## Al32O45 (R32, rhombohedral)
r2SCAN results
total magnetic moment per atom: 0.00 μ_B/atom

## arsenic dioxide (AsO2) (P2_1, monoclinic)
r2SCAN+rVV10 results
total magnetic moment per atom: 0.00 μ_B/atom

## NbO2Br (P4/n)
r2SCAN results
total magnetic moment per atom: 0.00 μ_B/atom

## MgIr2O4 (Fd-3m)
r2SCAN results
total magnetic moment per atom: 0.00 μ_B/atom

## Ca2HfGeO6 (P21/c)
r2SCAN results
total magnetic moment per atom: 0.00 μ_B/atom

## Y12MgCo35B24 (Cmmm, orthorhombic)
r2SCAN results
remark: the magnetic order is undecided
total magnetic moment per atom: 0.05 μ_B/atom

## RbAl7O2N6 (Pnma, orthorhombic)
r2SCAN+rVV10 results
total magnetic moment per atom: 0.00 μ_B/atom

## La6MgAl3AsSe13 (P3, trigonal)
r2SCAN results
total magnetic moment per atom: 0.00 μ_B/atom

## TlSr2La4Hf10Se6S20 (C2/m, monoclinic)
r2SCAN results
total magnetic moment per atom: 0.00 μ_B/atom

## ordered Ga0.5Al0.5As (R3m, rhombohedral)
HSE06+D3 results
total magnetic moment per atom: 0.00 μ_B/atom

## ordered Hf0.5Ti0.5B2 (P6/mmm, hexagonal)
r2SCAN results
total magnetic moment per atom: 0.00 μ_B/atom

## yttrium scandate (YScO3) (P6_3cm, hexagonal)
HSE06 results
total magnetic moment per atom: 0.00 μ_B/atom

## Pd2AgAu3 (Amm2, orthorhombic)
r2SCAN results
total magnetic moment per atom: 0.00 μ_B/atom

## NiPd4Pt8Al (Amm2, orthorhombic)
r2SCAN results
remark: the magnetic order is undecided
total magnetic moment per atom: 0.22 μ_B/atom

## GaV2O4 (I4_1/amd, tetragonal)
r2SCAN results
total magnetic moment per atom: 0.00 μ_B/atom

## Sn2Nb2Se4Cl3 (R3, rhombohedral)
optB86b-vdW results
total magnetic moment per atom: 0.00 μ_B/atom